## wurtzite GaN [P63mc], Cd on Ga's site next to Mn on Ga's site, charge 0, spin 3/2, about Cs symmetry, nucleus: Ga with 4 N at 1.93 to 2.00 Å, 3.17 Å from the atom with the most spin
DD-PBE0 on HSE06 geometries results
e²qQ/h for ⁶⁹Ga: 17.0 MHz
net unpaired spin inside the atomic Voronoi polyhedron: 0.005 electrons

## β-Ga2O3 [C2/m], Ca on Ga's site, charge +1, spin 1, on the Ga site with 6 O at a mean 2.00 Å, about C1 symmetry, nucleus: Ga with 4 O at 1.81 to 1.88 Å, 4.99 Å from the atom with the most spin
HSE06 results
e²qQ/h for ⁶⁹Ga: 33.9 MHz
EFG asymmetry parameter η: 0.69
net unpaired spin inside the atomic Voronoi polyhedron: -0.004 electrons
spin-up minus spin-down s occupation in the atom's PAW sphere: -0.003 electrons
site-projected net spin of p character (PAW sphere): -0.006 electrons
d-projected spin magnetization within the atom's PAW sphere: 0.003 electrons